Mg2TaN3 (space group C2/c, no. 15), ε_[010] = -1.5%, uniaxial by HSE06 -> computed minimum direct energy gap 3.439 eV, hole effective mass (harmonic mean over directions) 0.587 m_e, strain energy 1.019 meV per atom, uniaxial stress (+ tensile, − compressive) -1.664 GPa
ScNiO3 (space group Pnma, no. 62), magnetic moments reversed on every other (010) plane by HSE06 -> computed minimum direct energy gap 1.794 eV, maximum local spin moment 0.947 μB
SrInAlSe4 (space group P4/nbm) by HSE06 -> computed minimum direct energy gap 2.811 eV
Sr2Ta2O7 (space group C2/m, no. 12), with the lattice vectors of Sr2Bi2O7 by B1WC -> computed minimum direct energy gap 5.721 eV; vs observed: unstrained Sr2Ta2O7 (Cmcm): band gap = 4.6 eV (powder)